Relaxed structures from a DFT study of P on B's site at the P core of the 30° Shockley partial in BP (F-43m)

They can include metastable forms and reference structures, such as a clean host or a free molecule. Learned potentials proposed many of the starting structures, and made any amorphous part.

The defect in the dipole's cell (B287P289, charge -1, net moment 1 μB), relaxed in r2SCAN:
576
Lattice="17.1489 -15.7539 0.7958 16.2748 15.7539 -0.6512 0 0 12.8304" pbc="T T T"
P 10.012 7.539 -0.248
B 11.882 8.19 -0.156
B 23 8.207 -0.202
B 13.825 2.944 -0.055
P 13.777 4.909 -0.106
P 19.342 4.915 -0.085
B 15.63 5.562 -0.084
B 21.178 5.58 -0.128
P 15.611 7.526 -0.095
P 21.162 7.536 -0.137
B 17.464 8.179 -0.09
P 17.466 10.141 -0.065
P 11.894 10.165 -0.135
B 13.767 10.807 -0.074
B 19.315 10.792 -0.082
P 17.552 2.291 -0.019
B 19.384 2.953 -0.043
P 13.808 12.773 -0.007
P 19.327 12.752 -0.021
B 15.677 13.429 0.022
P 10.291 -0.361 0.098
B 12.108 0.314 0.057
B 17.632 0.326 0.06
B 10.368 -2.325 0.206
B 21.472 -2.281 0.21
B 8.573 -4.97 0.348
P 8.56 -3.024 0.315
P 23.421 -5.552 0.361
B 25.29 -4.867 0.449
P 25.292 -2.862 0.407
P 6.725 -5.604 0.462
B 4.881 -2.342 0.611
B 27.207 -2.254 0.731
B 3.084 0.34 0.839
P 32.938 -0.337 0.945
P 4.811 -0.386 0.961
B 31.13 0.335 0.979
P 3.35 2.304 0.981
P 27.362 -0.283 1.092
B 5.266 2.936 1.075
P 5.31 4.916 1.115
B 27.599 3.024 1.23
P 27.621 4.966 1.256
B 7.198 5.544 1.256
B 9.073 8.209 1.323
P 9.148 2.241 1.426
P 25.768 2.397 1.411
P 10.969 4.9 1.422
B 23.938 5.617 1.369
P 23.927 7.559 1.373
B 11.007 2.929 1.484
B 22.145 2.971 1.502
P 16.565 4.908 1.529
P 22.11 4.932 1.463
B 12.83 5.562 1.479
B 18.41 5.564 1.519
P 12.817 7.532 1.464
P 18.39 7.524 1.509
B 14.679 8.182 1.505
B 20.234 8.179 1.48
P 14.688 10.149 1.531
P 20.233 10.134 1.501
B 20.41 0.334 1.639
P 14.77 2.287 1.573
P 20.322 2.299 1.561
B 16.612 2.945 1.573
B 16.547 10.801 1.551
P 16.578 12.766 1.615
B 18.427 13.428 1.612
P 7.555 -0.475 1.681
P 13.03 -0.338 1.686
P 18.581 -0.329 1.667
P 24.076 -0.274 1.666
B 9.313 0.292 1.667
B 14.861 0.324 1.664
P 14.961 -13.434 1.76
B 16.817 -12.772 1.757
P 16.867 -10.808 1.811
B 18.729 -10.156 1.832
P 18.747 -8.189 1.849
B 15.038 -7.529 1.84
P 15.024 -5.569 1.824
B 16.87 -4.914 1.817
P 11.284 -2.967 1.819
P 16.827 -2.951 1.768
B 13.113 -2.302 1.767
B 18.67 -2.294 1.768
B 13.188 -10.138 1.853
P 13.193 -8.183 1.866
B 9.5 -7.547 1.95
B 20.611 -7.539 1.892
P 9.487 -5.598 1.945
P 20.605 -5.567 1.871
B 11.321 -4.927 1.865
B 22.465 -4.904 1.929
P 22.433 -2.93 1.862
B 7.621 -2.386 1.932
B 24.283 -2.233 1.921
P 24.357 -8.216 2.03
B 25.761 0.537 1.987
P 26.233 -5.552 2.097
B 5.8 -4.974 2.097
P 5.806 -3.031 2.141
B 28.115 -4.923 2.254
P 28.15 -2.949 2.323
B 30.049 -2.314 2.401
P 2.201 -0.338 2.422
B 0.399 0.332 2.45
B 5.96 0.307 2.436
P 30.232 -0.335 2.57
B 28.457 0.337 2.641
P 6.199 2.263 2.681
P 28.511 2.331 2.778
B 8.13 2.866 2.943
P 8.135 4.865 2.906
B 26.7 5.625 2.876
B 24.841 3.12 2.976
P 24.843 5.021 2.968
B 10.009 5.547 2.991
P 10.007 7.536 2.961
B 23.005 8.188 3.007
P 11.966 2.274 3.13
P 23.059 2.337 3.11
P 13.773 4.906 3.102
P 19.344 4.911 3.121
B 15.627 5.561 3.123
B 21.182 5.574 3.079
P 15.611 7.526 3.113
P 21.163 7.53 3.07
B 11.878 8.189 3.054
B 17.464 8.179 3.118
P 17.47 10.143 3.142
P 11.89 10.166 3.076
B 13.764 10.807 3.138
B 19.321 10.798 3.124
B 23.093 0.357 3.215
P 17.555 2.29 3.187
B 13.817 2.941 3.153
B 19.389 2.949 3.163
P 13.801 12.774 3.208
P 19.35 12.762 3.181
B 15.67 13.43 3.237
P 10.231 -0.357 3.314
P 15.808 -0.331 3.277
P 21.309 -0.316 3.277
B 12.07 0.31 3.271
B 17.643 0.325 3.261
P 17.714 -13.439 3.354
B 14.07 -12.761 3.39
B 19.592 -12.776 3.384
P 14.102 -10.801 3.437
P 19.648 -10.812 3.439
B 15.952 -10.148 3.423
P 15.964 -8.185 3.44
B 17.817 -7.533 3.447
P 17.806 -5.569 3.431
B 14.092 -4.916 3.424
P 14.049 -2.954 3.376
P 19.617 -2.95 3.397
B 10.343 -2.32 3.418
B 15.886 -2.296 3.357
B 21.461 -2.28 3.42
B 21.526 -10.171 3.503
P 10.426 -8.187 3.535
P 21.548 -8.195 3.513
B 12.268 -7.529 3.478
P 12.252 -5.574 3.462
B 19.659 -4.916 3.453
P 8.528 -2.999 3.547
B 23.42 -7.543 3.601
P 23.423 -5.553 3.568
B 8.561 -4.954 3.567
P 25.304 -2.874 3.609
P 6.724 -5.618 3.672
B 25.295 -4.872 3.654
B 4.923 -2.34 3.796
B 27.23 -2.266 3.921
B 25.795 0.534 3.874
P 5.018 -0.36 3.985
B 3.198 0.324 4.007
P 27.47 -0.297 4.192
P 32.914 -0.336 4.182
B 31.102 0.335 4.22
P 3.365 2.302 4.181
B 5.263 2.95 4.265
P 5.308 4.918 4.323
B 27.614 3.031 4.405
P 27.626 4.969 4.45
P 25.792 2.392 4.475
B 7.192 5.546 4.465
B 9.07 8.21 4.532
P 9.126 2.225 4.632
P 10.963 4.892 4.629
B 23.937 5.614 4.603
P 23.928 7.555 4.599
B 10.993 2.919 4.69
B 22.141 2.972 4.72
P 16.566 4.907 4.734
P 22.108 4.931 4.679
B 12.826 5.557 4.686
B 18.41 5.563 4.724
P 12.816 7.528 4.671
P 18.39 7.522 4.716
B 14.679 8.18 4.712
B 20.234 8.177 4.687
P 14.69 10.147 4.738
P 20.234 10.131 4.708
P 24.18 -0.268 4.762
P 14.771 2.286 4.776
P 20.319 2.298 4.776
B 16.612 2.944 4.777
B 16.551 10.8 4.756
P 16.589 12.765 4.817
B 18.446 13.426 4.812
P 13.034 -0.34 4.882
P 18.575 -0.329 4.887
B 9.279 0.281 4.911
B 14.865 0.322 4.862
B 20.395 0.333 4.866
P 14.955 -13.434 4.976
B 16.814 -12.77 4.972
P 16.865 -10.806 5.021
B 18.727 -10.153 5.042
B 15.04 -7.529 5.045
P 15.025 -5.57 5.029
B 16.87 -4.915 5.023
P 11.282 -2.97 5.02
P 16.828 -2.952 4.973
B 13.113 -2.304 4.971
B 18.669 -2.295 4.976
B 13.19 -10.136 5.055
P 13.195 -8.183 5.069
P 18.747 -8.187 5.058
B 20.612 -7.536 5.101
P 9.491 -5.611 5.148
P 20.607 -5.563 5.078
B 11.322 -4.931 5.071
B 22.47 -4.899 5.135
P 22.443 -2.921 5.065
B 24.306 -2.225 5.112
P 24.356 -8.215 5.239
B 9.501 -7.555 5.156
B 7.627 -2.41 5.209
P 26.23 -5.55 5.308
B 5.799 -4.977 5.304
P 5.807 -3.033 5.35
B 28.109 -4.918 5.466
P 28.139 -2.94 5.54
B 30.032 -2.308 5.616
P 7.65 -0.526 5.588
P 2.27 -0.341 5.595
B 0.456 0.331 5.634
B 5.933 0.305 5.59
P 30.141 -0.323 5.806
B 28.302 0.362 5.879
P 6.195 2.258 5.869
P 28.464 2.34 5.991
B 8.127 2.864 6.148
P 8.133 4.863 6.114
B 26.709 5.603 6.08
B 24.902 2.964 6.175
P 24.876 4.936 6.171
B 10.008 5.545 6.198
P 10.008 7.534 6.168
B 23 8.194 6.214
P 11.975 2.27 6.333
P 23.084 2.316 6.312
P 13.775 4.906 6.308
P 19.341 4.912 6.329
B 15.629 5.561 6.33
B 21.177 5.575 6.287
P 15.611 7.525 6.32
P 21.16 7.529 6.278
B 11.879 8.187 6.259
B 17.464 8.178 6.325
P 17.47 10.141 6.349
P 11.893 10.163 6.28
B 13.766 10.806 6.341
B 19.32 10.793 6.332
B 23.227 0.36 6.397
P 17.553 2.289 6.393
B 13.823 2.941 6.358
B 19.384 2.951 6.371
P 13.809 12.773 6.408
P 19.348 12.757 6.388
B 15.679 13.43 6.435
P 10.294 -0.36 6.521
P 15.813 -0.333 6.478
P 21.379 -0.318 6.465
B 12.117 0.307 6.479
B 17.635 0.325 6.466
P 17.729 -13.439 6.557
B 14.048 -12.766 6.601
B 19.601 -12.779 6.586
P 14.093 -10.803 6.646
P 19.653 -10.814 6.645
B 15.947 -10.149 6.632
P 15.962 -8.186 6.648
P 17.806 -5.568 6.638
B 14.094 -4.92 6.629
P 14.056 -2.959 6.578
P 19.622 -2.947 6.602
B 10.359 -2.334 6.631
B 15.889 -2.297 6.561
B 21.472 -2.281 6.624
B 21.527 -10.169 6.709
P 10.43 -8.207 6.738
P 21.548 -8.194 6.722
B 12.27 -7.539 6.683
B 17.817 -7.533 6.656
P 12.256 -5.583 6.665
B 19.661 -4.914 6.661
B 23.419 -7.541 6.809
P 23.42 -5.551 6.777
B 8.581 -5.005 6.783
P 8.561 -3.077 6.757
P 25.292 -2.861 6.823
P 6.726 -5.623 6.878
B 25.29 -4.866 6.865
B 4.918 -2.346 6.994
B 27.206 -2.253 7.147
P 4.988 -0.356 7.149
B 3.187 0.323 7.226
P 32.947 -0.336 7.358
B 31.135 0.336 7.396
P 3.366 2.302 7.39
P 27.359 -0.282 7.508
B 5.269 2.944 7.465
P 5.31 4.914 7.529
B 27.598 3.025 7.645
P 27.621 4.966 7.669
B 7.193 5.546 7.672
B 9.072 8.21 7.738
P 9.146 2.227 7.835
P 25.767 2.397 7.826
P 10.968 4.895 7.834
B 23.938 5.611 7.785
P 23.93 7.55 7.788
B 11.009 2.921 7.894
B 22.145 2.969 7.917
P 16.568 4.908 7.942
P 22.109 4.929 7.878
B 12.83 5.56 7.893
B 18.411 5.563 7.933
P 12.817 7.531 7.878
P 18.39 7.522 7.924
B 14.68 8.181 7.92
B 20.234 8.174 7.895
P 14.689 10.149 7.945
P 20.233 10.126 7.915
P 14.779 2.287 7.982
P 20.322 2.298 7.976
B 16.617 2.946 7.985
B 16.55 10.801 7.964
P 16.584 12.766 8.024
B 18.439 13.423 8.018
P 13.081 -0.341 8.079
P 18.581 -0.329 8.08
P 24.075 -0.274 8.082
B 9.379 0.285 8.124
B 14.893 0.322 8.067
B 20.41 0.333 8.053
P 14.963 -13.433 8.176
B 16.82 -12.771 8.173
P 16.867 -10.807 8.227
B 18.73 -10.157 8.248
P 15.025 -5.57 8.237
B 16.87 -4.914 8.231
P 11.31 -2.983 8.22
P 16.829 -2.951 8.18
B 13.134 -2.307 8.175
B 18.671 -2.294 8.182
B 13.188 -10.138 8.267
P 13.194 -8.184 8.279
P 18.747 -8.189 8.266
B 15.039 -7.529 8.254
B 20.611 -7.54 8.31
P 20.604 -5.567 8.288
B 11.334 -4.944 8.276
B 22.464 -4.903 8.345
P 22.432 -2.929 8.277
B 24.282 -2.233 8.337
P 24.356 -8.215 8.446
B 9.512 -7.58 8.361
P 9.51 -5.649 8.352
B 7.654 -2.484 8.39
B 25.759 0.537 8.404
P 26.233 -5.552 8.512
B 5.801 -4.99 8.508
P 5.81 -3.052 8.543
P 7.698 -0.571 8.588
B 28.115 -4.922 8.669
P 28.15 -2.949 8.738
B 5.957 0.288 8.748
B 30.05 -2.314 8.815
P 2.253 -0.344 8.807
B 0.436 0.33 8.847
P 30.232 -0.334 8.982
B 28.457 0.338 9.055
P 6.213 2.246 9.069
P 28.51 2.333 9.194
P 8.139 4.865 9.318
B 26.703 5.618 9.295
B 8.146 2.864 9.351
B 24.84 3.118 9.392
P 24.843 5.019 9.385
B 10.013 5.547 9.404
P 10.009 7.537 9.375
B 23.005 8.182 9.425
P 11.993 2.278 9.536
P 23.058 2.336 9.527
P 13.781 4.91 9.515
P 19.345 4.911 9.537
B 15.632 5.564 9.537
B 21.182 5.573 9.495
P 15.613 7.527 9.527
P 21.163 7.527 9.486
B 11.88 8.189 9.468
B 17.465 8.179 9.532
P 11.891 10.166 9.49
B 19.318 10.791 9.537
B 23.091 0.356 9.632
P 17.557 2.29 9.602
B 13.834 2.947 9.565
B 19.39 2.949 9.579
P 17.468 10.14 9.556
B 13.765 10.807 9.552
P 19.339 12.75 9.591
P 13.804 12.775 9.62
B 15.674 13.429 9.647
P 10.405 -0.358 9.702
P 15.82 -0.332 9.692
P 21.306 -0.316 9.693
B 12.184 0.317 9.663
B 17.649 0.326 9.678
P 17.724 -13.44 9.767
B 14.07 -12.76 9.804
B 19.604 -12.783 9.797
B 15.951 -10.147 9.839
P 17.805 -5.568 9.847
B 14.097 -4.918 9.84
P 14.059 -2.957 9.79
P 19.616 -2.95 9.813
B 10.394 -2.343 9.822
B 15.893 -2.296 9.772
B 21.46 -2.28 9.836
P 14.102 -10.8 9.853
P 19.653 -10.817 9.854
B 21.53 -10.179 9.917
P 15.963 -8.185 9.856
P 21.55 -8.199 9.932
B 12.271 -7.535 9.894
B 17.817 -7.533 9.863
P 12.26 -5.581 9.878
B 19.658 -4.915 9.87
P 8.604 -3.131 9.933
P 10.432 -8.199 9.955
B 23.42 -7.543 10.016
P 23.422 -5.553 9.983
B 8.597 -5.042 9.974
P 25.304 -2.874 10.024
P 6.73 -5.625 10.087
B 25.295 -4.872 10.069
B 4.909 -2.37 10.178
B 27.231 -2.266 10.336
P 4.974 -0.402 10.295
B 25.795 0.533 10.29
B 3.192 0.319 10.435
P 27.47 -0.297 10.606
P 32.927 -0.337 10.584
B 31.111 0.334 10.626
P 3.372 2.293 10.601
B 5.281 2.913 10.674
P 5.318 4.904 10.74
B 27.614 3.03 10.823
P 7.855 -0.597 10.919
P 25.792 2.392 10.891
P 27.626 4.968 10.87
B 7.2 5.545 10.878
B 9.073 8.21 10.946
P 9.171 2.236 11.033
P 10.976 4.902 11.039
B 23.937 5.614 11.021
P 23.929 7.554 11.018
B 11.023 2.934 11.098
B 22.141 2.972 11.136
P 22.108 4.931 11.095
B 12.835 5.563 11.1
B 18.413 5.566 11.14
P 12.819 7.532 11.085
P 18.392 7.527 11.131
B 14.681 8.182 11.127
B 20.238 8.183 11.102
P 20.237 10.142 11.123
P 24.179 -0.269 11.178
P 14.777 2.289 11.194
P 20.318 2.299 11.193
B 16.617 2.947 11.194
P 16.568 4.91 11.15
P 14.69 10.147 11.152
B 16.55 10.799 11.171
P 16.584 12.763 11.232
B 18.439 13.42 11.226
P 13.065 -0.339 11.305
P 18.573 -0.329 11.307
B 9.475 0.294 11.262
B 14.884 0.324 11.286
B 20.394 0.333 11.284
P 14.957 -13.434 11.389
B 16.816 -12.772 11.384
P 16.866 -10.808 11.435
P 15.025 -5.569 11.448
B 16.869 -4.914 11.44
P 11.304 -2.977 11.438
P 16.827 -2.951 11.392
B 13.129 -2.305 11.388
B 18.668 -2.294 11.394
B 18.729 -10.156 11.456
B 13.19 -10.136 11.472
P 13.195 -8.183 11.488
P 18.748 -8.188 11.473
B 15.039 -7.528 11.463
B 20.612 -7.537 11.516
P 20.607 -5.564 11.494
B 11.331 -4.938 11.488
P 22.443 -2.921 11.481
B 7.685 -2.439 11.514
B 24.306 -2.226 11.528
B 9.508 -7.568 11.581
P 9.505 -5.632 11.573
B 22.47 -4.899 11.551
P 24.357 -8.215 11.652
P 26.231 -5.55 11.722
B 5.806 -4.952 11.72
P 5.819 -2.989 11.753
B 28.11 -4.917 11.881
P 28.141 -2.94 11.954
B 30.034 -2.309 12.03
P 2.25 -0.349 12.014
B 0.445 0.329 12.045
P 30.147 -0.324 12.216
P 6.216 0.124 12.172
B 28.306 0.361 12.291
P 6.26 2.337 12.32
P 28.465 2.338 12.405
P 8.152 4.879 12.525
B 26.709 5.606 12.502
B 8.182 2.881 12.566
B 24.903 2.965 12.591
P 24.875 4.938 12.588
B 10.022 5.553 12.611
P 23.084 2.317 12.728
B 23.227 0.36 12.813
P 11.977 2.278 12.751
P 15.806 -0.331 12.907
P 21.379 -0.318 12.881
P 17.726 -13.441 12.971
B 14.048 -12.767 13.015
B 19.6 -12.781 13.001
B 15.948 -10.15 13.047
B 14.093 -4.917 13.05
P 14.052 -2.956 13.003
P 19.621 -2.946 13.019
B 15.887 -2.296 12.982
P 14.094 -10.803 13.061
P 19.653 -10.815 13.059
B 21.53 -10.177 13.122
P 15.962 -8.186 13.064
P 21.55 -8.197 13.135
B 12.268 -7.536 13.103
B 17.817 -7.533 13.071
P 12.254 -5.579 13.089
P 17.806 -5.568 13.054
B 19.661 -4.913 13.076
P 10.428 -8.202 13.165
B 23.42 -7.543 13.223
